Calculated properties

| formula | space group | theory | remark | ΔE_f [eV atom⁻¹] |
|---|---|---|---|---|
| In2Sc3Y3N8 | P2/m | DFT (LDA) | doubtful: it includes the strain energy of another functional's geometry | -1.59 |
| Al2GaCuIr2Ti3 | Amm2 | DFT (r2SCAN) | - | -0.75 |
| HfNb2TiO8 | Cmm2 | r²SCAN+D3(BJ) | doubtful: it includes the strain energy of another functional's geometry | -3.13 |
| Nb2WTaSi4P4 | I4mm | RPA@r²SCAN | - | -0.55 |
| CaPt3Si | I4mm | r²SCAN+SOC | doubtful: it includes the strain energy of another functional's geometry | -0.97 |
| TlHfSe2Cl | P21/m | hybrid DFT (HSE06) | - | -1.36 |
| Co2PdPt3Si6 | Pmm2 | SOGGA | - | -0.68 |
| AuInSn | P42/mmc | DFT-PBEsol | - | -0.21 |
| InScFr2Cl6 | Fm-3m | DFT (r2SCAN) | - | -2.11 |
| Ba3V2O8 | R-3m | WC | doubtful: it includes the strain energy of another functional's geometry | -3.15 |
| Pb5SSe3Te | Cm | PET-OMAD-S (machine-learned potential) | - | -0.49 |
| Ti3RuZn2 | P4/mmm | WC | doubtful: it includes the strain energy of another functional's geometry | -0.39 |
| Al5RhRu4 | P4/mmm | mBEEF | doubtful: it includes the strain energy of another functional's geometry | -0.93 |
| Mg3SSe2 | Cc | hybrid DFT (HSE06) | - | -1.46 |
| OsMnVTa | I4/mmm | MS-PBEl | doubtful: it includes the strain energy of another functional's geometry | -0.28 |
| Al2Ir2La | P4/nmm | r²SCAN+D3(BJ) | - | -0.95 |
| Mg2Hf2SbAs | Cmcm | PET-OMat-S (machine-learned potential) | - | -0.45 |
| AlCo3Y2 | R-3m | DFT-PBEsol | - | -0.31 |
| CoUBa2O6 | Fm-3m | hybrid DFT (HSE06) | - | -2.78 |
| Bi2Pt2HfMg | I-42d | OFR2 | doubtful: it includes the strain energy of another functional's geometry | -0.68 |
| TiTaMoAl | P4mm | PET-MAD-S 1.6 (machine-learned potential) | - | -0.32 |
| MnTi6P2 | P-62m | hybrid DFT (HSE06) | doubtful: it includes the strain energy of another functional's geometry | -0.58 |
| RuOsTe2Se2 | C2 | AM05 | doubtful: it includes the strain energy of another functional's geometry | -0.15 |
| AlInB4N6 | P3m1 | DFT-PBEsol | - | -0.59 |